Calculated properties

gaseous TaO(OH)2, name: dihydroxooxotantalum by ωB97X-D3(BJ) → shortest central atom–ligand distance d(Ta–O) 1.721 angstrom, maximum centre-to-ligand Ta–O distance 1.912 angstrom, O-Ta-O bond angle (min.) 117 degrees, largest oxygen–tantalum–oxygen bond angle 123 degrees
gaseous Ta(OMe)4, name: tetramethoxotantalum by ωB97X-D3(BJ) → shortest central atom–ligand distance d(Ta–O) 1.899 angstrom, maximum centre-to-ligand Ta–O distance 1.915 angstrom, O-Ta-O bond angle (min.) 92 degrees, largest oxygen–tantalum–oxygen bond angle 148 degrees
gaseous Ta(O)H(OiPr)2⁻, doublet, anion of: hydridodiisopropoxooxotantalum by ωB97X-D3(BJ) (remark: the ion is at best metastable) → shortest central atom–ligand distance d(Ta–O) 1.758 angstrom, maximum centre-to-ligand Ta–O distance 2.011 angstrom, center–ligand internuclear distance R(Ta–H) 1.836 angstrom, smallest H–Ta–O bond angle 88 degrees, largest H–Ta–O bond angle 129 degrees, O-Ta-O bond angle (min.) 103 degrees
gaseous TaO(OMe)2⁺, singlet, cation of: dimethoxooxotantalum by ωB97X-D3(BJ) → shortest central atom–ligand distance d(Ta–O) 1.694 angstrom, maximum centre-to-ligand Ta–O distance 1.830 angstrom, O-Ta-O bond angle (min.) 106 degrees, largest oxygen–tantalum–oxygen bond angle 109 degrees